DFT results

| Crystal | Symmetry | Theory | Density ρ [g cm⁻³] | E_compound − E_competing phases [meV atom⁻¹] | Cohesive energy of the solid [eV atom⁻¹] |
|---|---|---|---|---|---|
| Ti2Ge3O10 | P-42_1m, No. 113 | r2SCAN | 5.37 | 29 | 5.69 |